Within r2SCAN, InAlPAs in Pm is found to have a lattice parameter a of 7.085 Å, a lattice constant b of 4.085 Å and a length of lattice vector c of 10.02 Å.
Within PBE+D3(BJ), the Pb_{In} defect (site 1 of 3) in trigonal In3GaSe2S2 in P3m1, trigonal (8.33% Pb) is found to have a lattice parameter a of 3.910 Å, a length of lattice vector c of 16.34 Å, an avg. dopant–NN distance (4 neighbors) of 2.781 Å and a ΔV_atom/V_atom of 1.473 %.
Within rVV10, rhombohedral TiGaCl6 in R3, rhombohedral is found to have a lattice parameter a of 6.209 Å, a length of lattice vector c of 17.17 Å, a density of 2.870 g/cm^3, an average nearest-neighbor distance ⟨dNN⟩ of 2.418 Å and a mean layer spacing of 5.724 Å.
Co substituting for Fe in BaFe2S4 in P63 (1 in 8) was studied in PBEsol, where its lattice parameter a equals 5.952 Å, its length of lattice vector c equals 10.96 Å, its avg. dopant–NN distance (4 neighbors) equals 2.124 Å and its ΔV_atom/V_atom equals -0.942 %.
Pd was studied in PBEsol, where its lattice parameter a equals 3.872 Å. In the lab, it shows a = 3.89 Å (cubic).
orthorhombic YSb in Immm, orthorhombic was studied in PBE, where its lattice parameter a equals 4.387 Å, its lattice constant b equals 4.389 Å, its length of lattice vector c equals 6.204 Å, its density equals 5.858 g/cm^3, its average nearest-neighbor distance ⟨dNN⟩ equals 3.102 Å and its average distance from Y to its 6 nearest neighbors equals 3.102 Å. Experiment gives YSb (cubic, Fm-3m) a density of 5.97 g/cm³.
Within r2SCAN, HfTi4N5 in R-3m is found to have a lattice parameter a of 3.044 Å and a length of lattice vector c of 37.13 Å.
Within PBE, the Al_{Rh} defect (site 1 of 2) in monoclinic Rh3IrO8 in C2/m, monoclinic (1 in 6) is found to have a lattice parameter a of 9.039 Å, a lattice constant b of 6.196 Å, a length of lattice vector c of 4.522 Å, an avg. dopant–NN distance (6 neighbors) of 1.929 Å and a ΔV_atom/V_atom of -1.599 %.
The Ge_{Al} defect in cubic ThAl2 in Fd-3m, cubic (1 in 16) was studied in r2SCAN, where its lattice parameter a equals 8.028 Å, its avg. dopant–NN distance (6 neighbors) equals 2.887 Å and its ΔV_atom/V_atom equals -0.278 %.
Within PBEsol, monoclinic In2SbBi in P21/m, monoclinic is found to have a lattice parameter a of 4.866 Å, a lattice constant b of 4.831 Å, a length of lattice vector c of 9.679 Å, a density of 8.180 g/cm^3, an average nearest-neighbor distance ⟨dNN⟩ of 3.038 Å and a β (conventional cell) of 90.00 deg.
Within PBEsol, the Ga_{Ge} defect (4-fold site) in orthorhombic Sn3Ge3N8 in Imm2, orthorhombic (1 in 6) is found to have a lattice parameter a of 6.123 Å, a lattice constant b of 6.163 Å, a length of lattice vector c of 8.662 Å, an avg. dopant–NN distance (4 neighbors) of 2.017 Å and a ΔV_atom/V_atom of 0.544 %.
Within PBEsol, Pt substituting for Ag (site 3 of 4) in AuAg9In2 in P4/mmm (5.56% Pt) is found to have a lattice parameter a of 4.114 Å, a length of lattice vector c of 12.23 Å, an avg. dopant–NN distance (12 neighbors) of 2.896 Å and a ΔV_atom/V_atom of -0.731 %.